Simulation summary

alpha-Al2O3 (#167), C–N defect pair (C_Al–N_O), charge -1, spin 1/2, about C1 symmetry, nucleus: Al with 5 O at 1.87 to 1.99 Å and 1 N at 2.01 Å, 2.87 Å from the atom with the most spin by r²SCAN on HSE06 geometries (remark: this charge is never the stable one; the isotropic part lacks core polarization) → isotropic ²⁷Al hyperfine coupling a 38.4 MHz, axial ²⁷Al hyperfine coupling b (A∥ = a + 2b) 2.91 MHz